the product complex of the gas-phase protolysis Ti(N(CH3)2)4 + H2O2 → Ti(N(CH3)2)3(OOH) + HN(CH3)2, singlet / r²SCAN-D4//ωB97X-D3(BJ) (remark: not checked against measurements) / enthalpy at 298 K relative to the separated reactants: -143.3 kJ/mol
post-reactive complex for TaCl5 + GeH4 → TaHCl4 + GeH3Cl (ligand exchange, gas phase), 2S+1 = 1 / PBE0-D3(BJ)//ωB97X-D3(BJ) (remark: not checked against measurements) / enthalpy at 298 K relative to the separated reactants: 33.7 kJ/mol
the reactant complex of the gas-phase protolysis TiCl4 + CH3C(O)OH → Ti(CH3C(O)O)Cl3 + HCl, singlet / PBE0-D3(BJ)//ωB97X-D3(BJ) (remark: not checked against measurements) / enthalpy at 298 K relative to the separated reactants: -47.7 kJ/mol
initial complex formed by AlF3 and Si2Cl6 en route to Al(SiCl3)F2 and SiCl3F via gas-phase silylation, 2S+1 = 1 / PBE0-D3(BJ)//ωB97X-D3(BJ) (remark: not checked against measurements) / enthalpy at 298 K relative to the separated reactants: -49.7 kJ/mol